* clean (111) surface of platinum, one impact of a neutral 6.8 eV Xe atom, angle to normal: 45°, impact parameters: 1.31 Å and 1.61 Å (two top-layer Pt atoms), slab temperature: 0 K, depth origin: topmost host atom, positive downward: r2SCAN molecular dynamics (remark: one trajectory, not a mean) distance of the incident particle from the nearest target atom 1.3 fs into the simulation 4.45 Å, distance of the incident particle from the nearest target atom 24 fs into the simulation 3.84 Å, distance of the incident particle from the nearest target atom 44.4 fs into the simulation 3.33 Å, distance of the incident particle from the nearest target atom 64.8 fs into the simulation 2.88 Å, distance of the incident particle from the nearest target atom 85.7 fs into the simulation 2.53 Å, distance of the incident particle from the nearest target atom 108.4 fs into the simulation 2.43 Å
* clean (100) surface of tungsten, one impact of a neutral 15 eV He atom, projectile launched perpendicular to the surface, aimed to miss top-layer tungsten by 0.42 Å and tungsten 1.5 Å deep by 1.76 Å, 0 K substrate, depths taken from the highest host atom, negative above it: r2SCAN molecular dynamics (remark: one trajectory, not a mean) distance of the incident particle from the nearest target atom 0.5 fs into the simulation 3.50 Å, distance of the incident particle from the nearest target atom 2.9 fs into the simulation 2.85 Å, distance of the incident particle from the nearest target atom 5.3 fs into the simulation 2.21 Å, distance of the incident particle from the nearest target atom 7.8 fs into the simulation 1.58 Å, distance of the incident particle from the nearest target atom 10.5 fs into the simulation 1.12 Å, distance of the incident particle from the nearest target atom 11.9 fs into the simulation 1.23 Å